Simulation summary

According to RPBE//rev-vdW-DF2, the splitting of an adsorbed C<sub>2</sub>H<sub>6</sub> molecule into 2 CH<sub>3</sub> adspecies on Ru(0001) (remark: not checked against measurements) has a Δ<sub>r</sub>E for separately adsorbed species of 0.09 eV. At the optB88-vdW//rev-vdW-DF2 level, the reaction H2* → 2 H* on Mo(110) precovered with 2.9 (CH3)3CN per nm² (1.75 nm² cell) (remark: not checked against measurements; an adsorbed state may be short-lived; it may split as it lands) shows a Δ<sub>r</sub>E for separately adsorbed species of -1.13 eV. At the ωB97M-V//r2SCAN+rVV10 level, the reaction O-H* + HfCp2Me2 → O-Hf(C5H5)2Me* + CH4 (HfCp2Me2 = bis(cyclopentadienyl)dimethylhafnium) at a full inhibitor layer of aniline (bound by aniline + OH* → C6H6N* + H2O; 4.2 per nm²), less one molecule per cell, on a-HfO<sub>2</sub> (6.7 OH/nm²) (simulation cell cross-section 1.19 nm²) (remark: not checked against measurements; a surface atom is drawn up, over an unknown barrier; one patch of a glass that a learned potential made) shows a ΔE, separated reactants → adsorbed products of -0.70 eV and an overall reaction energy, separated reactants to separated products of -0.76 eV. According to rev-vdW-DF2//r2SCAN+rVV10, the reaction O-H* + Ir(acac)3 → O-Ir(acac)2* + Hacac (Ir(acac)3 = tris(acetylacetonato)iridium) at a full inhibitor layer of (dimethylamino)trimethylsilane (bound by SiMe3(NMe2) + H* → SiC3H9* + C2H7N; 2.8 per nm²), less one molecule per cell, on a-SiO<sub>2</sub> (4.1 OH/nm²) (simulation cell cross-section 1.45 nm²) (remark: not checked against measurements; one patch of a glass that a learned potential made; the slab has a lower form) has a ΔE, separated reactants → adsorbed products of 0.68 eV and an overall reaction energy, separated reactants to separated products of 1.45 eV. At the RPBE//rev-vdW-DF2 level, AlH(CH<sub>3</sub>)<sub>2</sub>Br(ads) → AlH(CH<sub>3</sub>)<sub>2</sub>(ads) + Br(ads) on Al-terminated Al<sub>3</sub>Ta(110) (remark: this method puts whole depositions too far uphill) shows a Δ<sub>r</sub>E for separately adsorbed species of -0.11 eV. At the optB88-vdW//rev-vdW-DF2 level, the dissociation step PH(a) → H(a) + P(a) on CsCl-type RuSi(110) terminated by both Ru and Si (remark: not checked against measurements) shows a Δ<sub>r</sub>E for separately adsorbed species of -0.16 eV. At the RPBE//rev-vdW-DF2 level, the reaction BOC(CH3)(CHC(CH3)(O))* → acac* + B* on Rh(111) (acac: acetylacetonate) (remark: not checked against measurements) shows a Δ<sub>r</sub>E for separately adsorbed species of 1.04 eV. At the ωB97M-V//r2SCAN+rVV10 level, the reaction N-H* + Ge2H6 → N-GeH3* + GeH4 on a-Si<sub>3</sub>N<sub>4</sub> with 4.3 NH<sub>2</sub>/nm² and 4.3 NH/nm² (simulation cell cross-section 1.16 nm²) (remark: not checked against measurements; its edge-sharing tetrahedra may be unusually reactive; one patch of a glass that a learned potential made; the slab has a lower form) shows a ΔE, separated reactants → adsorbed products of -0.34 eV, an overall reaction energy, separated reactants to separated products of 0.03 eV and an E<sub>des</sub> of the gaseous product of 0.38 eV. At the r2SCAN+rVV10//rev-vdW-DF2 level, the reaction Ti(CH3CH(CH2)CH3)(N(CH3)2)2Cl* → Ti(CH3C(CH2)CH3)(N(CH3)2)2Cl* + H* on Al-terminated Al3Ti(110) (remark: this method puts whole depositions too far uphill) shows a Δ<sub>r</sub>E for separately adsorbed species of 0.37 eV. According to rev-vdW-DF2//r2SCAN+rVV10, the etch step (*Si)2SiBr2 → the surface without it + SiBr2(g) (SiBr2 leaving; once the site has reacted with 1 Br2) on (2×1)-reconstructed Si(100) carrying one Br on every dimer atom (1.18 nm^2 surface supercell) (remark: r2SCAN+rVV10 missed its lab check on desorption; includes the strain of a crowded layer; one ligand starts as a bridge to another atom) has a reaction energy including product desorption of 0.41 eV. According to r2SCAN+rVV10, the reaction Si (adatom) + In (top layer) → Si (top layer) + In (adatom) (an adatom's exchange into the top layer) on clean InN (10-10) (periodic surface cell, 1.61 nm²) (remark: not checked against measurements; a carrier lies partly on the slab's underside) has an energy change of the reaction of -2.78 eV. According to HSE06-D3(BJ)//r2SCAN+rVV10, the reaction C2H5* → H* + C2H4(g) (β-hydride elimination; the group's β H atom goes to a surface As atom that is bonded to its site) at the two atoms of one dimer (As-C2H5 and bare As) on otherwise clean GaAs(001)-c(4×4)β (the block's central dimer, A<sub>cell</sub> = 1.28 nm²) (remark: not checked against measurements; other bonds change too) has a ΔE<sub>rxn</sub> (separated products) of 1.82 eV, an energy change of reaction up to the adsorbed products of 1.61 eV and a desorption energy of the gas-phase product of 0.21 eV. At the RPBE//rev-vdW-DF2 level, CCHCHC(C)C(ads) → CCHCHCC(ads) + C(ads) on Ir(211) (remark: not checked against measurements) shows a Δ<sub>r</sub>E for separately adsorbed species of -0.02 eV. According to r2SCAN+rVV10//rev-vdW-DF2, the reaction CF2O* → CFO* + F* on Cu(111) (remark: not checked against measurements) has a Δ<sub>r</sub>E for separately adsorbed species of -0.75 eV. According to rev-vdW-DF2, dissociation of adsorbed CH<sub>3</sub>CNCH<sub>3</sub> into adsorbed CH<sub>3</sub>NCCH<sub>2</sub> and an adsorbed H atom on Si-terminated IrSi(011) (axes b < a < c) (remark: not checked against measurements) has a Δ<sub>r</sub>E for separately adsorbed species of 0.34 eV. According to r2SCAN+rVV10//rev-vdW-DF2, the reaction Al(N(CH3)2)* + H* → Al* + HN(CH3)2* on Al-terminated RuAl(100) (remark: this method puts whole depositions too far uphill) has a Δ<sub>r</sub>E for separately adsorbed species of 0.42 eV. According to RPBE//rev-vdW-DF2, the reaction chain-C6* → CCCCC* + C* on Ni-terminated δ-Ni2Si(100) (axes b < a < c) (chain-C6: a chain of bare carbon atoms) (remark: not checked against measurements) has a Δ<sub>r</sub>E for separately adsorbed species of 1.09 eV. At the HSE06-D3(BJ)//r2SCAN+rVV10 level, the reaction SiH3* + H* → SiH2* + H2(g) (elimination from an adsorbed fragment; the group's H leaves with the other site's H, and its Si atom bonds to that site) at neighbouring atoms of two dimers in one row (Ge-SiH3 and Ge-H) on Si(001)-(2×1):H surface, apart from the reacting sites (periodic surface cell, 2.36 nm²) (remark: not checked against measurements) shows a ΔE<sub>rxn</sub> (separated products) of 1.10 eV, an energy change of reaction up to the adsorbed products of 1.02 eV and a desorption energy of the gas-phase product of 0.08 eV. According to optB88-vdW//r2SCAN+rVV10, the reaction [S]* + Mo(PhEt)2 → [S]Mo(PhEt)* + PhEt (Mo(PhEt)2 = bis(ethylbenzene)molybdenum) at a full inhibitor layer of butanethiol (bound by BuSH → C4H9* + S* + ½ H2; 2.7 per nm²) on W(110) (clean surface) (simulation cell cross-section 1.48 nm²) (remark: not checked against measurements; a structure isn't fully relaxed) has an overall reaction energy, separated reactants to separated products of 1.20 eV. According to optB88-vdW//rev-vdW-DF2, the reaction TiCpNCl* → TiCpCl* + N* on N/Ti-terminated TiN(100) (remark: this method puts whole depositions too far uphill) has a Δ<sub>r</sub>E for separately adsorbed species of 2.46 eV. At the r2SCAN+rVV10 level, the reaction Si-O + H2 → Si-H + H-O of one molecule with one Si-O bond in phosphorus-doped oxide (PSG) with 1 P per 8 Si (Si<sub>32</sub>P<sub>4</sub>O<sub>74</sub> cell) (single typical site: bond length 1.63 Å, Si under attack with 4 O neighbors, departing O with 2 Si neighbors and a bond angle of 130°) (remark: this method missed its lab check on reaction energies; the glass is a bond-switching model) shows a Δ<sub>r</sub>E relative to the infinitely separated molecule and glass, negative if exoergic of 1.45 eV. According to optB88-vdW//rev-vdW-DF2, the reaction Al(CH3CH(CH2)CH3)2(Me-amd)* → Al(CH3CH(CH2)CH3)(Me-amd)* + CH3CH(CH2)CH3* on Al/Rh-terminated RhAl(110) (Me-amd: N,N'-dimethylacetamidinate) (remark: this method puts whole depositions too far uphill) has a Δ<sub>r</sub>E for separately adsorbed species of -0.36 eV. At the r2SCAN+rVV10//rev-vdW-DF2 level, the reaction of adsorbed NH<sub>3</sub> with adsorbed F to give adsorbed NH<sub>2</sub> and HF on the Si-terminated hexagonal MoSi<sub>2</sub>(10-11) surface (remark: not checked against measurements) shows a Δ<sub>r</sub>E for separately adsorbed species of 0.79 eV. According to optB88-vdW//rev-vdW-DF2, H loss from CHCHCHC* to give CCHCHC* and H* on Si-terminated C49-TiSi<sub>2</sub>(021) (a axis shortest, b axis longest) (remark: not checked against measurements) has a Δ<sub>r</sub>E for separately adsorbed species of 0.01 eV. At the RPBE//rev-vdW-DF2 level, the reaction Al(CH3)I* → AlI* + CH3* on Al/Sc-terminated Al3Sc(111) (remark: this method puts whole depositions too far uphill) shows a Δ<sub>r</sub>E for separately adsorbed species of 0.35 eV. At the optB88-vdW//r2SCAN+rVV10 level, the reaction aniline → NHPh* + H* (by N-H scission) on model Ru native oxide: disordered RuO<sub>2</sub> overlayer on Ru(0001), 3.8 OH per nm² (simulation cell cross-section 1.57 nm²) (remark: not checked against measurements; its electronic state is in doubt; one patch of a glass that a learned potential made) shows a reaction energy before product desorption, relative to the separated reactants, with the surface annealed of -0.87 eV. At the RPBE//rev-vdW-DF2 level, the Langmuir–Hinshelwood step IrCl(CO)<sub>3</sub>(a) + Al(a) → Ir(CO)<sub>3</sub>(a) + AlCl(a) on the Al/Ir-terminated (110) face of IrAl (remark: this method puts whole depositions too far uphill) shows a Δ<sub>r</sub>E for separately adsorbed species of -2.17 eV. At the rev-vdW-DF2 level, the reaction Al(N(CH3)2)2(iPr-amd)* → Al(N(CH3)2)(iPr-amd)* + N(CH3)2* on Al-terminated θ-CuAl2(001) (iPr-amd: N,N'-diisopropylacetamidinate) (remark: this method puts whole depositions too far uphill) shows a Δ<sub>r</sub>E for separately adsorbed species of -0.14 eV. At the rev-vdW-DF2 on r2SCAN+rVV10 geometries level, the reaction Hf-N + NH3 → Hf-NH2 + H-N of one molecule with one Hf-N bond in Hf<sub>2</sub>Si<sub>2</sub>O<sub>5</sub>N<sub>2</sub> glass (for a single site chosen for its low-energy transition state, bond length 2.06 Å, the Hf under attack bound to 3 O and 2 N and the departing N to 4 Hf, Hf–N–Hf angles to the bond 94°, 103° and 136°) (remark: the same calculation in r2SCAN+rVV10 missed its lab check on reaction energies; a learned potential made the glass; other bonds change too; the search is unsure in glasses with a metal; the attacked bond doesn't fully break) shows a Δ<sub>r</sub>E relative to the infinitely separated molecule and glass, negative if exoergic of -0.41 eV. At the HSE06-D3(BJ)//r2SCAN+rVV10 level, the reaction O-H* + SiMe2(NMe2)2 → O-SiMe2(NMe2)* + HNMe2 (SiMe2(NMe2)2 = bis(dimethylamino)dimethylsilane) on a-Al<sub>2</sub>O<sub>3</sub> (7.2 OH/nm²) (simulation cell cross-section 1.11 nm²) (remark: not checked against measurements; one patch of a glass that a learned potential made; the gaseous product is hardly bound there; the slab has a lower form) shows a ΔE, separated reactants → adsorbed products of -0.74 eV. At the ωB97M-V//r2SCAN+rVV10 level, the reaction O-H* + Ru(chd)(CO)3 → O-Ru(CO)3(chd·H)* (Ru(chd)(CO)3 = tricarbonyl(1,3-cyclohexadiene)ruthenium) on hydroxylated monoclinic ZrO2(-111), with 4.5 bridging OH per nm² (1.33 nm² cell) (remark: not checked against measurements) shows a ΔE, separated reactants → adsorbed products of -0.22 eV.